Calculated properties

Hf4InSn (Cmmm, orthorhombic) / DFT-r2SCAN / maximum ρλ over the transport axes: 24.7 ×10⁻¹⁶ Ω m²
Ba6NiAu2 (Pnnm) / DFT-r2SCAN / maximum ρλ over the transport axes: 65.7 ×10⁻¹⁶ Ω m²
Ba2Cu6GaSi (R-3m, rhombohedral) / DFT-r2SCAN / maximum ρλ over the transport axes: 34.4 ×10⁻¹⁶ Ω m²
calcium monocarbide (C2/m, monoclinic) / r2SCAN+rVV10 / maximum ρλ over the transport axes: 67.6 ×10⁻¹⁶ Ω m²
ordered IrSn0.5Ge0.5 (P2_1/c, monoclinic) / DFT-r2SCAN / maximum ρλ over the transport axes: 24.6 ×10⁻¹⁶ Ω m²
La6IrP2Se3 (C2/m, monoclinic) / r2SCAN+rVV10 / maximum ρλ over the transport axes: 79.1 ×10⁻¹⁶ Ω m²
Ca2Co2Rh3B4 (Fmmm, orthorhombic) / DFT-r2SCAN / maximum ρλ over the transport axes: 21.7 ×10⁻¹⁶ Ω m²
Sc2PdZn5 (Cmcm) / DFT-r2SCAN / maximum ρλ over the transport axes: 23.0 ×10⁻¹⁶ Ω m²
Zr4ZnO2 (Cmcm, orthorhombic) / DFT-r2SCAN / maximum ρλ over the transport axes: 31.0 ×10⁻¹⁶ Ω m²
ScHfZn (I4mm, tetragonal) / DFT-r2SCAN / maximum ρλ over the transport axes: 34.5 ×10⁻¹⁶ Ω m²
LaRh2B2 (I4/mmm, tetragonal) / DFT-r2SCAN / maximum ρλ over the transport axes: 22.7 ×10⁻¹⁶ Ω m²
Mg16Al12P (R3m, rhombohedral) / DFT-r2SCAN / maximum ρλ over the transport axes: 27.4 ×10⁻¹⁶ Ω m²